Calculated properties

Crystal & Space group & Case & Theory & Remark & Result \\
\hline
wurtzite ZnO & P63mc & Ag on Zn's site next to Al on Zn's site, in its lowest form at each charge & HSE06 & it may have changed its form; not checked against measurements & (+1/0) charge transition level above the VBM at -2% biaxial strain in the (001) plane 0.770 eV \\
RuF4(ads) → RuF3(ads) + F(ads) on RuAl(100) (Al termination, C precoverage 7.4 nm⁻²) & - & slab cell with a surface area of 1.07 nm² & harmonic transition-state theory on r2SCAN+rVV10//rev-vdW-DF2 & the same calculation in rev-vdW-DF2 missed its lab check on clean surfaces' barriers; the surface itself rearranges; the layer rearranges into a lower form than its reference; the layer has a lower arrangement that the search missed; counts from the reactant's rearranged layer; the search may have missed a lower arrangement of the layer; further bonds break past the saddle & log10 kf(200 °C) in s⁻¹ 8.7; log10 kf(300 °C) in s⁻¹ 9.5; log10 kf(400 °C) in s⁻¹ 10.1 \\
0.25 ML O(hcp)/Ru(0001)-(2×2) & - & surface O atom (bonded to Ru, and to Si of the adsorbate; 0.9 Å above the adsorbate-free surface's top heavy atom) beside intact adsorbed SiH2, at a coverage of 0.99/nm² & r2SCAN+rVV10 & a bond of the surface opens & bonded O–Ru distance 2.05 Å; interatomic distance of the O-Si bond (substrate to adsorbate) 1.63 Å \\
tetragonal HfSiO4 & #141 & La_Hf–Si_Hf complex, charge -2, spin 1/2, about C1 symmetry, nucleus: La with 8 O at 2.29 to 2.46 Å, part of the defect, 3.29 Å from the atom with the most spin & HSE06 & the isotropic part lacks core polarization & eigenvalue of the ¹³⁹La hyperfine interaction tensor with the smallest absolute value 4.78 MHz; intermediate-magnitude principal value of the ¹³⁹La hyperfine tensor 5.31 MHz; lanthanum-139 principal hyperfine constant Azz (largest in magnitude) 7.37 MHz \\